DFT results

When As2Mg2O8Sr (space group R-3) is calculated with AM05, the computed band-gap energy is 3.71 eV.
When intermetallic HfIrCu (space group Cmcm) (-0.75% (010) biaxial strain) is calculated with HSE06, the computed band-gap energy is 0.00 eV.